First-principles data

crystal, space group, method, calculated maximum gap around the Fermi energy [eV], calculated ε(lowest unoccupied) − ε(highest occupied) [eV]
CO2, "Ima2, No. 46", DFT-r2SCAN, 7.885, 7.885